DFT results

* ZnCoTe2O6 (space group P21/c): r2SCAN+rVV10 magnetic moment 0.30 μB/atom